{"formula": "NiPtO3", "sg": "R3c", "case": "temperature: 300", "xc": "r²SCAN", "remark": "without scattering by spins", "r2SCAN-BTE phonon thermal conductivity at 300 K, maximised over all directions [W/mK]": 44.70, "direction-averaged phonon thermal conductivity of the isotopically pure crystal at 300 K from the Boltzmann transport equation with r2SCAN [W/mK]": 41.57, "lattice thermal conductivity along the a axis at 300 K from the Boltzmann transport equation with r2SCAN [W/mK]": 39.18, "b-axis lattice thermal conductivity at 300 K from the Boltzmann transport equation with r2SCAN [W/mK]": 39.18, "lattice thermal conductivity κ_L in the c direction at 300 K from the phonon BTE with the r2SCAN functional [W/mK]": 44.70}
{"formula": "Cs6Ti2O7(101) surface", "sg": "P21/c, #14", "xc": "r²SCAN", "ionization potential (IP) [eV]": 3.16}
{"formula": "Hf2BeB", "sg": "Amm2", "xc": "r²SCAN", "average volume per atom [Å3/atom]": 14.1}
{"formula": "Pd4AuO5", "sg": "P42/m, #84", "xc": "r²SCAN", "largest local moment [Bohr magnetons]": 0.30, "magnetization [T]": 0.00, "absolute spin polarisation at the Fermi level [%]": 0.00, "lowest energy among non-FM spin configurations, referenced to FM [meV per magnetic atom]": -10}
{"formula": "ThZnSbN", "sg": "P4/nmm, #129", "case": "temperature: 300", "xc": "r²SCAN", "r2SCAN-BTE phonon thermal conductivity at 300 K, maximised over all directions [W/mK]": 6.23, "direction-averaged phonon thermal conductivity of the isotopically pure crystal at 300 K from the Boltzmann transport equation with r2SCAN [W/mK]": 4.66, "four-phonon (4ph) share of scattering among the phonons responsible for heat transport at 300 K from the Peierls–Boltzmann equation in r2SCAN [%]": 12.2, "MFP below which phonons contribute 50% of κ_lat at 300 K (r²SCAN, BTE) [nm]": 12.0, "lattice thermal conductivity along the a axis at 300 K from the Boltzmann transport equation with r2SCAN [W/mK]": 6.23, "b-axis lattice thermal conductivity at 300 K from the Boltzmann transport equation with r2SCAN [W/mK]": 6.23}
{"formula": "Pt6Sn2B", "sg": "Fm-3m, #225", "xc": "Meep, on r2SCAN", "wire-grid polarizer extinction ratio at 193 nm [dB]": 23.0, "193 nm transmittance as a wire-grid polarizer [%]": 30}
{"formula": "La2Rh2O7", "sg": "Fd-3m, #227", "xc": "r²SCAN", "largest local moment [Bohr magnetons]": 0.54, "magnetization [T]": 0.16, "absolute spin polarisation at the Fermi level [%]": 99, "lowest energy among non-FM spin configurations, referenced to FM [meV per magnetic atom]": 6}
{"formula": "Ta5B12", "sg": "R-3m, #166", "xc": "r²SCAN", "theoretical density [g/cm3]": 10.77, "atomization energy per atom [eV/atom]": 7.42, "total DOS at the Fermi energy [per eV per atom]": 0.121}
{"formula": "magnesium metasilicate post-perovskite", "xc": "r²SCAN", "magnetic moment [μ_B/atom]": 0.00}
{"formula": "ZnAlON", "sg": "Pca21, #29", "xc": "r²SCAN", "theoretical density [g/cm3]": 4.61, "signed distance to the hull of all other phases (positive above) [meV per atom]": 9, "atomization energy per atom [eV/atom]": 4.86}
{"formula": "CAsOF7", "sg": "P21/c, #14", "xc": "HSE06", "calculated smallest direct gap [eV]": 7.40}
{"formula": "CsIn(TeO3)BrCl", "sg": "P21/c", "xc": "HSE06", "calculated smallest direct gap [eV]": 4.79, "calculated electronic band gap E_g with SOC included [eV]": 4.71, "theoretical density [g/cm3]": 3.62, "signed distance to the hull of all other phases (positive above) [meV per atom]": 71}